DFT results

- Hf$_4$TiN$_4$ (space group No. 87), wavelength: 633, thickness: 10: PBEsol, for the best-conducting or the mean polarisation (remark: above a zero of ε1 at 4.11 eV that is too damped to count) energy of the lowest plasmon for the best-conducting or the mean polarisation 20.21 eV
- Ce(AsO$_4$)F (space group No. 62), element: O, hole: whole: r²SCAN, with a whole hole first inflection of the O K edge with a whole hole 529.6 eV, first peak of the O K edge with a whole hole 530.0 eV, cross-section at the first peak of the O K edge with a whole hole 0.311 Mb, tallest peak of the O K edge with a whole hole 532.3 eV
- Mg$_4$CuIn (space group No. 15): r2SCAN meta-GGA root-mean-square Fermi velocity 8.44 10⁵ m/s, plasma frequency along a 5.80 eV, plasma frequency along b 4.96 eV, plasma frequency along c 5.52 eV
- VCrB$_2$ (space group No. 38): linear response in r²SCAN electron-phonon coupling λ 0.47
- Tb$_2$Co$_2$Ge (space group No. 65): r2SCAN meta-GGA (remark: 4f moments left out) magnetic moment 0.00 μB per atom
- Nd$_3$PS$_2$ (space group No. 71): r2SCAN meta-GGA bulk modulus 88 GPa
- Zr$_5$Sn$_3$N (space group No. 193): r2SCAN meta-GGA bulk modulus 127 GPa
- (105)-oriented AgCu$_2$SbTe$_4$ surface (space group No. 121): r²SCAN+rVV10 (remark: perhaps lowered by a distortion) surface energy 0.46 J/m²
- CuAu-I-type platinum manganese: r2SCAN meta-GGA width of the hyperbolic range of photon energy 0.00 eV, chroma C* 2, lightness L* 85, redness a* -1, yellowness b* 1, least plasma energy over polarisations 2.63 eV
- CaNdB12 (space group Fm-3m): r2SCAN meta-GGA width of the clear window above the lowest plasmon 0.61 eV, width of the hyperbolic range of photon energy 0.00 eV, chroma C* 15, lightness L* 51, redness a* -7, yellowness b* -13
- ordered Sr$_{0.5}$Ca$_{0.5}$O (space group No. 123): r²SCAN0 magnetic moment 0.00 μB per atom
- Cu$_3$In$_2$GaSe$_6$ (space group No. 5): r2SCAN meta-GGA formation energy -0.56 eV per atom